DFT results

r²SCAN predicts that rhombohedral VMo7 [R-3m] has an average partial charge on vanadium by Bader partitioning of 0.71 e and an average partial charge on molybdenum by Bader partitioning of -0.10 e. r²SCAN gives monoclinic BaNi3Ga2 [C2/m] a density of states at the Fermi energy of 0.54 per eV per atom. r²SCAN gives monoclinic Rh3Pt4Cu2 [C2/m] a volume per atom of 14.0 Å^3/atom. r²SCAN predicts that tetragonal TaV2W2Si10 [I4/mmm] has a reflectance at a wavelength of 450 nm of 46 %, a reflectance at a wavelength of 550 nm of 46 %, a reflectance at a wavelength of 633 nm of 45 % and a reflectance at a wavelength of 650 nm of 44 %. r²SCAN predicts that cubic YRhPdSn [F-43m] has a shear modulus μ of 32.1 GPa, a modulus of elasticity in tension of 89.2 GPa, a Poisson's ratio σ of 0.39, a ρ of 9.28 g cm⁻³, a bulk modulus under hydrostatic loading of 132 GPa and a universal anisotropic index of 0.35. r²SCAN predicts that orthorhombic YHfPt4Si2 [Amm2] has a L* of 75, a CIELAB a* of -2, a b* value of -1 and a CIELAB chroma C* of 2. r²SCAN gives trigonal AcAlOsO6 [P312] an electron effective mass in the ab plane of 3.6 m_0 and an electron effective mass along [001] of 2.1 m_0. r2SCAN shifted to the HSE06 gap gives monoclinic Cu2ZnSiS4 [Pc] a static refractive index n(0) of 2.49, an ε∞ of 6.20, a refractive index at 589 nm of 2.62, an optical anisotropy Δn in the long-wavelength limit of 0.037, a Δn at 589 nm of 0.042 and an Abbe number of 15.